DFT results

DFT (PBEsol) predicts that Ta4FePt in P4/mcc (remark: without LO-TO splitting) has a highest Γ-point phonon frequency of 337 cm⁻¹.
HSEsol gives the (010) facet of Cu2CdSiSe3Te in Cm, no. 8 (8.2 Å thin film) a calculated Eg^dir of 2.229 eV.
HSE06 hybrid DFT predicts that a neutral Sb antisite on the Ga site (site 1 of 3) in In3Ga3As4Sb2 in Pmm2, no. 25 (24-atom cell, μi = μi(pure element)) (remark: doubtful: it includes the strain energy of another functional's geometry) has an E_form of 2.18 eV.
AM05 predicts that Ba replacing Rb in Rb2KNiF6 in Fm-3m, no. 225 (substituted fraction x = 1/8) has a D(E) averaged from about 0.4 eV below to about 0.4 eV above EF of 0.465 states/eV per atom, a spin polarization near EF of 18.98 %, a M_tot per cell of 5.157 μB and a largest single-site spin moment (m_max) of 0.995 μB.
r2SCAN meta-GGA predicts that Be2Si2As3P in Pm, no. 6 has a ρ of 3.702 g/cm³, a ⟨dNN⟩ of 2.241 Å, a unit-cell edge length a of 5.279 Å, a b of 3.749 Å, a unit-cell edge length c of 7.478 Å and a lattice angle β of the conventional cell of 90.02 degrees.
r2SCAN meta-GGA gives Li substituting for Mg (site 2 of 3) in Mg5Sb in Cmmm (1 in 30) a substitutional energy of -0.36 eV.
DFT (PBEsol) gives Pt replacing Ir (14-fold site) in RuIr2NiAl4 in P4mm, no. 99 (substituted fraction x = 1/8) a substitutional energy of 0.16 eV.
r2SCAN meta-GGA gives Nb replacing Ta in TaMnPd6 in P4/mmm, no. 123 (substituted fraction x = 1/4) a D(E) averaged from about 0.4 eV below to about 0.4 eV above EF of 0.403 states/eV per atom, a spin polarization near EF of 11.26 %, a M_tot per cell of 18.58 μB and a largest single-site spin moment (m_max) of 4.369 μB.